Computed values

## Cs₂Na₂STe (P2₁/m), 2 + 2 superlattice
PBE results
V/N: 36.2 Å3/atom